Simulation summary

r²SCAN run on Ca2Co2Si2C (C2/m) finished: logarithmic volume derivative of the magnetic moment = 5.40, inverse volume compressibility = 91.2 GPa
r²SCAN run on Cu2Hg2SF6 (Fd-3m) finished: logarithmic volume derivative of the magnetic moment = 0.04, inverse volume compressibility = 103 GPa
r²SCAN run on Co₄Ni₂Rh₃ (C2/m, No. 12) finished: logarithmic volume derivative of the magnetic moment = 0.97, inverse volume compressibility = 206 GPa
r²SCAN run on La2Rh4BiSb3 (P-4m2) finished: logarithmic volume derivative of the magnetic moment = 2.46, inverse volume compressibility = 117 GPa